Ge<sub>8</sub>Mo<sub>2</sub>NiTi [Pm], -2% isotropic strain within the (010) plane / SevenNet-l3i5 (machine-learned potential) / energy relative to the unstrained cell 4.510 meV/atom / mean in-plane stress, positive in tension -2.173 GPa
ordered In<sub>0.5</sub>Ga<sub>0.5</sub>Se<sub>0.5</sub>Te<sub>0.5</sub> [P-6m2], +0.5% isotropic strain within the (0001) plane / PET-OMat-S+D3(BJ) (machine-learned potential) / energy relative to the unstrained cell 0.379 meV/atom / mean in-plane stress, positive in tension 0.395 GPa
Pb2HfNbO6 [P4/mmm, no. 123], +2.25% biaxial strain in the (100) plane / PBEsol / energy relative to the unstrained cell 14.83 meV/atom / mean in-plane stress, positive in tension 7.748 GPa
As<sub>5</sub>Ga<sub>5</sub>InSb [P3m1], -1.2% isotropic strain within the (0001) plane / GFN1-xTB (tight binding) / energy relative to the unstrained cell 2.702 meV/atom / mean in-plane stress, positive in tension -1.482 GPa
α-quartz O<sub>2</sub>Si [P3<sub>2</sub>21], +1.2% isotropic strain within the (0001) plane / PET-OMat-S (machine-learned potential) / energy relative to the unstrained cell 1.069 meV/atom / mean in-plane stress, positive in tension 1.061 GPa
Al<sub>5</sub>GaP<sub>6</sub> [P31m], -0.8% isotropic strain within the (0001) plane / PBEsol / energy relative to the unstrained cell 1.582 meV/atom / mean in-plane stress, positive in tension -1.547 GPa
CoPd [Cmmm], uniaxially strained by +1% along [001] / EAM (force field) / energy relative to the unstrained cell 0.356 meV/atom / uniaxial stress, positive in tension 0.881 GPa
C<sub>5</sub>Ta<sub>4</sub>Zr [R-3m], -1% isotropic strain within the (0001) plane / SevenNet-l3i5 (machine-learned potential) / energy relative to the unstrained cell 3.518 meV/atom / mean in-plane stress, positive in tension -4.897 GPa
anti-Ruddlesden-Popper Ba<sub>4</sub>OSb<sub>2</sub>, uniaxially strained by +1.5% along [110] / PBE+D3(BJ) / energy relative to the unstrained cell 1.657 meV/atom / uniaxial stress, positive in tension 0.976 GPa
ordered Ge<sub>0.25</sub>Sn<sub>0.75</sub>S<sub>1.25</sub>Se<sub>0.75</sub> [Pm], -0.8% isotropic strain within the (001) plane / PBE+D3(BJ) / energy relative to the unstrained cell 1.358 meV/atom / mean in-plane stress, positive in tension -1.160 GPa
Ge<sub>5</sub>Si [P-3m1], biaxially strained by -3% in the (0001) plane, cell otherwise fixed / Tersoff (force field) / energy relative to the unstrained cell 27.17 meV/atom / mean in-plane stress, positive in tension -6.980 GPa
LaPd2As2 [I4/mmm], +1% biaxial strain in the (001) plane / PET-OMAD-S (machine-learned potential) / energy relative to the unstrained cell 1.848 meV/atom / mean in-plane stress, positive in tension 1.680 GPa
CoFeNi [P3m1], +1.5% isotropic strain within the (0001) plane / PET-OMat-S (machine-learned potential) / energy relative to the unstrained cell 5.526 meV/atom / mean in-plane stress, positive in tension 5.095 GPa
ordered Ba<sub>0.5</sub>Ca<sub>0.5</sub>TiO<sub>3</sub> [P4/mmm], uniaxially strained by -0.8% along [110] / PBE / energy relative to the unstrained cell 0.728 meV/atom / uniaxial stress, positive in tension -2.174 GPa
Sb<sub>2</sub>Te<sub>3</sub> [R-3m], -2% isotropic strain within the (0001) plane / PBE+D3(BJ) / energy relative to the unstrained cell 5.834 meV/atom / mean in-plane stress, positive in tension -1.453 GPa
ilmenite CdO<sub>3</sub>Sn, uniaxially strained by +2.4% along [0001] / PET-OMAD-S+D3(BJ) (machine-learned potential) / energy relative to the unstrained cell 2.573 meV/atom / uniaxial stress, positive in tension 2.737 GPa
InLiTe<sub>2</sub> [P3m1], +1.5% isotropic strain within the (0001) plane / PBEsol / energy relative to the unstrained cell 2.652 meV/atom / mean in-plane stress, positive in tension 0.875 GPa
Al<sub>6</sub>GaN<sub>7</sub> [R3m], -1.5% isotropic strain within the (0001) plane / PET-OMAD-S+D3(BJ) (machine-learned potential) / energy relative to the unstrained cell 7.201 meV/atom / mean in-plane stress, positive in tension -7.494 GPa
ZnSn3O4 [I4mm], +2% uniaxial strain along [001] / SevenNet-l3i5+D3(BJ) (machine-learned potential) / energy relative to the unstrained cell 0.596 meV/atom / uniaxial stress, positive in tension 0.546 GPa
Ba2TiSnO6 [P4/mmm], +4.5% biaxial strain in the (001) plane, other dimensions held / PBE (remark: doubtful) / energy relative to the unstrained cell 51.05 meV/atom
NiPd [P-3m1], -2.25% uniaxial strain along [1-100], other dimensions held / PET-OMat-S (machine-learned potential) / energy relative to the unstrained cell 5.743 meV/atom / uniaxial stress, positive in tension -6.347 GPa
ordered PbSe<sub>0.4</sub>Te<sub>0.6</sub> [C2/m], -1% isotropic strain within the (001) plane / GFN1-xTB (tight binding) / energy relative to the unstrained cell 3.292 meV/atom / mean in-plane stress, positive in tension -1.896 GPa
ordered Sn<sub>0.5</sub>Si<sub>0.5</sub>O<sub>2</sub> [Cc], -1.5% [100] uniaxial strain, lateral dimensions fixed / SevenNet-0 (machine-learned potential) / energy relative to the unstrained cell 0.765 meV/atom / uniaxial stress, positive in tension -0.731 GPa
CuAu-ordered Ga2AsSb [P-4m2], -2.4% biaxial strain in the (001) plane / r2SCAN+SOC / energy relative to the unstrained cell 10.30 meV/atom / mean in-plane stress, positive in tension -2.761 GPa